First-principles data

HSE06 ΔSCF on r²SCAN+rVV10 geometries run on hydroxylated monoclinic ZrO2(-111), with 4.5 bridging OH per nm², O atom (bonded to H and C, and to Zr of the surface; donating an H bond to O) of intact adsorbed BuOH, coverage 0.75 per nm² (remark: not checked against measurements; a bond of the surface opens) finished: core-level O 1s binding-energy shift (relative to O bonded to H and C in gaseous BuOH) = -1.51 eV
HSE06 ΔSCF on r²SCAN geometries run on In-Ga-O in the amorphous phase (In:Ga at. ratio 2:1), random atom, defect-free (remark: not checked against measurements; a learned potential made the glass) finished: O 1s XPS binding-energy shift from the element's average in the defect-free film (mean over the 7 sites 3-fold coordinated by In) = -0.50 eV, mean O 1s binding-energy shift of the 18 sites coordinated by 3 In and 1 Ga, referenced to the mean for O in the defect-free film = 0.07 eV, O 1s XPS binding-energy shift from the element's average in the defect-free film (mean over the 12 sites 4-fold coordinated by In) = -0.08 eV, mean O 1s binding-energy shift of the 6 sites coordinated by 1 In and 2 Ga, referenced to the mean for O in the defect-free film = 0.17 eV
r²SCAN ΔSCF on r²SCAN+rVV10 geometries run on bare anatase TiO2(101), O atom (bonded to H and C; donating an H bond to O) of intact adsorbed EtCOOH, coverage 0.86 per nm² (remark: not checked against measurements) finished: core-level O 1s binding-energy shift (relative to O bonded to H and C in gaseous EtCOOH) = -1.05 eV, initial-state part of the O 1s shift (relative to O bonded to H and C in gaseous EtCOOH) = 0.74 eV, final-state (screening) part of the O 1s shift (relative to O bonded to H and C in gaseous EtCOOH) = -1.79 eV
r²SCAN ΔSCF run on In-Zn-O in the amorphous phase (In:Zn at. ratio 1:2), O atom (of a hydroxyl; neighbours Zn at 2.07 Å (which has 4 O), In at 2.17 Å (5 O), Zn at 2.21 Å (4 O); H at 0.974 Å; 0.97 Å from the defect) at an O vacancy holding two H (charge +2; as one H on metal and a hydroxyl; the missing O was bonded to 2 In and 2 Zn; nearest metals In at 2.1 Å, Zn at 2.1 Å, Zn at 2.4 Å, In at 2.8 Å and Zn at 3.0 Å) (remark: a learned potential made the glass; without the cell's charged background, about 0.2 eV higher per unit of positive charge) finished: O 1s core-level binding energy shift relative to the O average in the defect-free film = 1.81 eV
r²SCAN ΔSCF run on amorphous InGaZnO_x (In/Ga/Zn molar ratio 5/1/3), O atom (neighbours Ga at 1.89 Å (which has 4 O), Zn at 1.92 Å (4 O), Zn at 2.04 Å (4 O); 3.27 Å from the defect) at interstitial H (charge -1; as H on metal; nearest metals In at 1.8 Å, In at 1.9 Å, Zn at 2.7 Å, Zn at 3.4 Å and In at 3.4 Å) (remark: not checked against measurements; a learned potential made the glass; usually not the lowest form at this charge; includes a lasting rearrangement of the glass; without the cell's charged background, about 0.2 eV higher per unit of positive charge) finished: O 1s core-level binding energy shift relative to the O average in the defect-free film = 0.13 eV
HSE06 ΔSCF on r²SCAN geometries run on amorphous InGaZnO4, O atom (neighbours Ga at 1.77 Å (which has 4 O), Ga at 1.82 Å (4 O); 3.6 Å from the defect) at an O vacancy with one H 2.1 Å away (charge -1; as H on metal; the missing O was bonded to 1 Ga and 2 Zn; the metals nearest to the vacant site are Zn at 1.4 Å, Ga at 1.6 Å, Zn at 2.8 Å, Zn at 3.4 Å and Zn at 3.6 Å) (remark: not checked against measurements; a learned potential made the glass; metals trap two of the electrons, and in HSE06 such forms are almost never as stable as charge +1; without the cell's charged background, about 0.2 eV higher per unit of positive charge) finished: O 1s core-level binding energy shift relative to the O average in the defect-free film = -0.20 eV
PBEsol ΔSCF on r²SCAN+rVV10 geometries run on α-cristobalite SiO2(101) with 4.9 NH2 per nm², O atom (in CHO; bonded to C, and to Si of the surface) of reacted CO (turned into CH2NO (with NH2 from the slab, on Si)), coverage 0.61 per nm² (remark: not checked against measurements; one of several forms of this termination; the surface is metastable, as it has a lower form; other products may be lower) finished: ΔBE(O 1s) vs. O bonded to C in CO(g) = -5.29 eV
r²SCAN ΔSCF run on amorphous HfO2 between Ti3AlC(001) electrodes, O atom (bonded to 4 Hf at 2.03 to 2.81 Å; 3.4 Å from the defect's centre; 4.5 Å into the amorphous HfO2 from the electrode's outer plane) at N on O's site (1.6 Å into the amorphous HfO2 from the electrode's outer plane) in a stack (remark: atoms' shifts narrowly missed their lab check; one small model of the interface; the stack's own moments are left out) finished: ΔEB(O 1s) relative to the same atom in the defect-free system = -0.12 eV
LAK ΔSCF on r²SCAN geometries run on amorphous InGaZnO_x (In/Ga/Zn molar ratio 2/1/3), O atom (of a hydroxyl; neighbours Zn at 2.07 Å (which has 4 O), In at 2.18 Å (6 O), In at 2.38 Å (5 O); H at 0.972 Å; 0.97 Å from the defect) at interstitial H (charge -1; as a hydroxyl; nearest metals Zn at 2.5 Å, In at 2.5 Å, Zn at 2.5 Å, Zn at 2.6 Å and In at 2.7 Å) (remark: a learned potential made the glass; it may ionize in a larger cell; metals trap two of the electrons, and in HSE06 such forms are almost never as stable as charge +1; without the cell's charged background, about 0.2 eV higher per unit of positive charge) finished: O 1s core-level binding energy shift relative to the O average in the defect-free film = 1.55 eV
HSE06 ΔSCF run on all-amorphous ZrO₂-on-Al₂O₃ stack, O atom (bonded to 4 Zr at 2.08 to 2.40 Å; 2.6 Å from the defect's centre; 6.0 Å into the amorphous ZrO2 from the interface) at an O vacancy (charge +2; 5.7 Å into the amorphous ZrO2 from the interface) in a stack (remark: atoms' shifts narrowly missed their lab check; one small model of the interface; includes a wider rearrangement of the stack) finished: ΔEB(O 1s) relative to the same atom in the defect-free system = -0.15 eV
HSE06 ΔSCF on r²SCAN geometries run on tetragonal SrTiO3 (I4/mcm), Mg on Ti's site next to interstitial H, charge -1, atom: O with 1 H at 0.98 Å, 1 Mg at 2.08 Å, 1 Ti at 2.08 Å and 4 Sr at 2.63 to 3.00 Å, 1.0 Å from the defect (remark: such values missed their lab check) finished: ΔEB(O 1s) relative to the same site in the perfect lattice = 1.85 eV, O 1s core-level binding energy shift relative to the average over O sites in the perfect crystal = 1.86 eV
PBEsol ΔSCF on r²SCAN geometries run on bixbyite yttria, complex of a hafnium dopant on an yttrium site and an oxygen monovacancy, charge +1, on the Y site with 6 O at 2.25 to 2.33 Å, atom: O with 1 Hf at 2.09 Å and 3 Y at 2.30 to 2.37 Å, 2.1 Å from the defect (remark: such values missed their lab check) finished: ΔBE(O 1s) vs. defect-free bulk = 0.53 eV
PBEsol ΔSCF on HSE06 geometries run on all-amorphous HfO₂-on-SiO₂ stack, O atom (bonded to 3 Hf at 2.00 to 2.29 Å; 2.4 Å from the defect's centre; 1.7 Å into the amorphous HfO2 from the interface) at interstitial H (charge -1; 0.4 Å into the amorphous SiO2 from the interface) in a stack (remark: atoms' shifts narrowly missed their lab check; one small model of the interface; includes a wider rearrangement of the stack; not converged with the cell's size) finished: ΔEB(O 1s) relative to the same atom in the defect-free system = -1.41 eV, O 1s initial-state shift referenced to the same atom without the defect = -0.90 eV
r²SCAN ΔSCF on HSE06 geometries run on SiO₂/strained-Si₀.₅Ge₀.₅(001) (in-plane lattice constant of Si), O atom (bonded to 2 Si at 1.62 to 1.65 Å with an angle of 150°; 3.2 Å from the defect's centre; 0.7 Å into the amorphous SiO2 from the interface) at a Si dangling bond (backed by three O) (charge 0; spin moment 1 μB; 3.2 Å into the amorphous SiO2 from the interface) in a stack (remark: atoms' shifts narrowly missed their lab check; one small model of the interface; the alloy is an ordered stand-in; the mean of any spin-split line) finished: ΔEB(O 1s) relative to the same atom in the defect-free system = -0.01 eV
r²SCAN ΔSCF run on amorphous In2O3, O atom (neighbours In at 2.08 Å (which has 5 O), In at 2.12 Å (3 O), In at 2.15 Å (6 O); 2.79 Å from the defect) at an O vacancy (charge 0; the missing O was bonded to 3 In; nearest metals In at 1.8 Å, In at 2.0 Å, In at 2.6 Å, In at 3.5 Å and In at 3.8 Å) (remark: not checked against measurements; a learned potential made the glass; the structure isn't a minimum in HSE06) finished: O 1s core-level binding energy shift relative to the O average in the defect-free film = -0.30 eV
PBEsol ΔSCF on HSE06 geometries run on all-amorphous Al₂O₃-on-InGa₃Zn₂O₈ stack, O atom (bonded to 2 Ga at 1.84 to 1.93 Å and 1 In at 2.16 Å; 1.5 Å from the defect's centre; 6.6 Å into the amorphous InGa3Zn2O8 from the interface) at an O vacancy (charge +2; 6.5 Å into the amorphous InGa3Zn2O8 from the interface) in a stack (remark: atoms' shifts narrowly missed their lab check; one small model of the interface; includes a wider rearrangement of the stack; atoms move off their sites) finished: ΔEB(O 1s) relative to the same atom in the defect-free system = 0.44 eV, O 1s initial-state shift referenced to the same atom without the defect = 0.71 eV, O 1s ΔBE, final-state part (with defect minus without, same atom) = -0.27 eV
LAK ΔSCF on r²SCAN geometries run on Ga-Zn-O in the amorphous phase (Ga:Zn at. ratio 1:5), O atom (neighbours Ga at 1.95 Å (which has 3 O), Zn at 1.96 Å (4 O), Ga at 1.96 Å (5 O), Zn at 2.07 Å (4 O); 3.03 Å from the defect) at an O vacancy with one H 2.8 Å away (charge -1; as H on metal; the missing O was bonded to 1 Ga and 2 Zn; the metals nearest to the vacant site are Zn at 1.5 Å, Ga at 1.6 Å, Zn at 1.9 Å, Zn at 3.2 Å and Zn at 3.5 Å) (remark: not checked against measurements; a learned potential made the glass; metals trap two of the electrons, and in HSE06 such forms are almost never as stable as charge +1; without the cell's charged background, about 0.2 eV higher per unit of positive charge) finished: O 1s core-level binding energy shift relative to the O average in the defect-free film = 0.40 eV
r²SCAN ΔSCF on r²SCAN+rVV10 geometries run on clean InP(110) slab, O atom (bonded to Ru, and to In of the surface; one of 2 alike) of intact adsorbed RuO4, surface coverage 0.68 nm⁻² (remark: not checked against measurements; partly dissociated, with a bond stretched by over 18%; at best metastable, as a reacted form is lower; less sure, as electrons probably drifted into a level that the hole pulls down) finished: ΔBE(O 1s) vs. O bonded to Ru in RuO₄(g) = -4.41 eV, final-state component ΔE_final of the O 1s shift from O bonded to Ru in RuO₄ gas = -2.62 eV
LAK ΔSCF on r²SCAN geometries run on amorphous In-Ga oxide (In:Ga = 3:1), O atom (of a hydroxyl; neighbours Ga at 2.05 Å (which has 6 O), In at 2.15 Å (6 O); H at 0.973 Å; 0.97 Å from the defect) at interstitial H (charge +1; as a hydroxyl; nearest metals Ga at 2.2 Å, In at 2.6 Å, In at 3.0 Å, Ga at 3.1 Å and In at 3.2 Å) (remark: a learned potential made the glass; without the cell's charged background, about 0.2 eV higher per unit of positive charge) finished: O 1s core-level binding energy shift relative to the O average in the defect-free film = 1.59 eV
HSE06 ΔSCF run on SiO₂ film on the Si(001) substrate, O atom (bonded to 2 Si at 1.61 to 1.63 Å with an angle of 152°; 3.2 Å from the defect's centre; 0.4 Å into the amorphous SiO2 from the interface) at a regular Si-Si bond with added H (charge +1; 0.1 Å into the Si from the interface) in a stack (remark: atoms' shifts narrowly missed their lab check; one small model of the interface; the passivant doesn't stay bonded at the defect; the named bond stays whole, and another breaks) finished: oxygen 1s binding energy minus its average over the interior of the amorphous SiO₂ lacking the defect = -0.20 eV
HSE06 ΔSCF run on all-amorphous Al₂O₃-on-SiO₂ stack, O atom (bonded to 3 Al at 1.74 to 1.95 Å; 2.7 Å from the defect's centre; 3.2 Å into the amorphous Al2O3 from the interface) at an O vacancy with added 2 H (charge 0; 0.8 Å into the amorphous Al2O3 from the interface) in a stack (remark: atoms' shifts narrowly missed their lab check; one small model of the interface) finished: ΔEB(O 1s) relative to the same atom in the defect-free system = 0.22 eV
r²SCAN ΔSCF on r²SCAN+rVV10 geometries run on bare m-HfO₂(001) surface, O atom (in C6H15O3Si; bonded to C and Si, and to Hf of the surface; O-C 1.49 Å, O-Si 1.70 Å, O-surface Hf 2.26 Å) of reacted Si(OEt)4 (split into C6H15O3Si (on Hf and O) and C2H5O (on Hf)), surface coverage 0.95 nm⁻² (remark: not checked against measurements; the surface is metastable, as it has a lower form; other products may be lower) finished: O 1s binding energy shift vs. O bound to C and Si in gaseous Si(OEt)4 = 1.89 eV, initial-state part of the O 1s shift (relative to O bonded to C and Si in gaseous Si(OEt)4) = 3.39 eV, final-state (screening) part of the O 1s shift (relative to O bonded to C and Si in gaseous Si(OEt)4) = -1.50 eV
r²SCAN ΔSCF run on Ga-Zn-O in the amorphous phase (Ga:Zn at. ratio 5:1), O atom (neighbours Ga at 1.83 Å (which has 4 O), Ga at 1.87 Å (4 O), Zn at 2.04 Å (5 O); 2.43 Å from the defect) at interstitial H (charge -1; as H on metal; nearest metals Ga at 1.5 Å, Zn at 2.2 Å, Ga at 2.7 Å, Ga at 3.0 Å and Ga at 3.3 Å) (remark: not checked against measurements; a learned potential made the glass; usually not the lowest form at this charge; includes a lasting rearrangement of the glass; without the cell's charged background, about 0.2 eV higher per unit of positive charge) finished: O 1s core-level binding energy shift relative to the O average in the defect-free film = -0.21 eV
r²SCAN ΔSCF run on amorphous HfO2 between W(110) electrodes with 6.2 more O per nm², O atom (bonded to 1 Al at 1.82 Å, 1 Hf at 2.05 Å and 1 W at 2.12 Å; bonded to the added Al; 1.3 Å outside the electrode's outer plane) at Al on W's site (in the electrode's outer plane) in a stack (remark: atoms' shifts narrowly missed their lab check; one small model of the interface; the stack has a lower, rebuilt form; the shift's zero is unsure by a few tenths of an eV) finished: O 1s binding energy shift with respect to the average in defect-free amorphous HfO₂ at 3–5.5 Å from the metal = -0.66 eV